Simulation summary

Task: estimate the r²SCAN+rVV10 result for La3MgO (Pm-3m).
Answer: shear modulus 34.8 GPa, Young's modulus 87.6 GPa, Poisson ratio 0.26, density 5.72 g/cm³, hydrostatic bulk modulus 60.3 GPa and universal anisotropy index 0.00

Task: estimate the DFT (r2SCAN) result for HfFe6Si6 (P6/mmm).
Answer: shear modulus 117 GPa, Young's modulus 286 GPa, Poisson ratio 0.22, density 6.97 g/cm³, hydrostatic bulk modulus 167 GPa and universal anisotropy index 0.15

Q: What does r²SCAN+U give for FeGaSbO6 (C2/c)?
A: The shear modulus is 91.5 GPa, the Young's modulus is 235 GPa, the Poisson ratio is 0.29, the density is 5.91 g/cm³, the hydrostatic bulk modulus is 177 GPa and the universal anisotropy index is 0.30.

Q: What does r²SCAN+U give for BiMnGaO5 (Pbam)?
A: The shear modulus is 80.8 GPa, the Young's modulus is 210 GPa, the Poisson ratio is 0.30, the density is 7.45 g/cm³, the hydrostatic bulk modulus is 171 GPa and the universal anisotropy index is 0.23.